First-principles data

| compound | method | result |
|---|---|---|
| gas-phase reaction SiH3(SiMe3) → SiH3 + SiMe3 | PBE0-D3(BJ) | Si-Si distance to the leaving ligand in the reactant 2.347 Å; total Wiberg-Mayer bond order to the leaving ligand 0.94; relaxed force constant of the bond that breaks 164 N/m; electronic dissociation energy to unrelaxed fragments 328 kJ/mol |
| gas-phase reaction Si(SiCl3)(OMe)3 → Si(OMe)3 + SiCl3 | PBE0-D3(BJ) | Si-Si distance to the leaving ligand in the reactant 2.352 Å; total Wiberg-Mayer bond order to the leaving ligand 0.75; relaxed force constant of the bond that breaks 163 N/m; Bader charge on the leaving ligand in the reactant -0.58 e; electronic dissociation energy to unrelaxed fragments 343 kJ/mol |